[DFT-HSE06] Sn-on-Si substitutional center near the interface of SiO2 with the polar basal planes of 4H-SiC, 1.2 Å into the amorphous SiO2 from interface 2, the C face, (000-1), of 4H-SiC against SiO2, at a site bonded to 1 C + 3 O (remark: one site in one model; includes a wider rearrangement of the stack; its depth differs with its charge; this method missed its lab check): optical transition level for charge -1 → -2 above E_V of 4H-SiC = 3.38 eV, Franck-Condon shift in the final state of the -1 → -2 charge transition = 0.56 eV, optical transition level for charge -2 → -1 above E_V of 4H-SiC = 2.23 eV, Franck-Condon shift in the final state of the -2 → -1 charge transition = 0.59 eV, ΔQ between the relaxed geometries of charge states -1 and -2 = 1.9 amu^½ Å